LDA predicts that Al4In2Ag3Li3Se12 (I-4, no. 82) (remark: doubtful: it includes the strain energy of another functional's geometry) has an excess enthalpy over a mechanical mixture of I-4 Ag3InAl2Se6 and I-4 Li3InAl2Se6 of -3.469 meV/atom.